DFT-r2SCAN gives O_i point defect near the interface of a-SiO2 on a-InGaZnO4 (5.7 Å into the amorphous InGaZnO4 from interface 1, bonded to 1 In + 1 O + 1 Zn at charge +2, bonded to 2 Ga + 1 In + 1 Zn at charge -2) (remark: one site in one model; the glass itself may hold the carrier; includes a wider rearrangement of the stack; the defect moves or rebonds away from this site; not converged with the cell's size; its depth differs with its charge; the same calculation in HSE06 missed its lab check) a Fermi level above the amorphous InGaZnO4 VBM at which charge states 0 and -2 have equal formation energy of 0.99 eV.
DFT-r2SCAN gives substitutional C on an O site with added F near the amorphous Al2O3/amorphous InGaZnO4 interface (1.2 Å into the amorphous InGaZnO4 from interface 1) (remark: one site in one model; one charge is only metastable; includes a wider rearrangement of the stack; an unsure charge correction; its depth differs with its charge; the same calculation in HSE06 missed its lab check) a Fermi level above the amorphous InGaZnO4 VBM at which charge states +5 and +4 have equal formation energy of 4.03 eV.
HISS gives near-interface Mg_Ga in an a-HfO2/a-InGaZnO4 stack (3.1 Å into the amorphous InGaZnO4 from interface 1) (remark: one site in one model; includes a wider rearrangement of the stack; involves a charge at which the stack's own anions bond to each other; the same calculation in HSE06 missed its lab check) a Fermi level above the amorphous InGaZnO4 VBM at which charge states +1 and -1 have equal formation energy of 1.94 eV.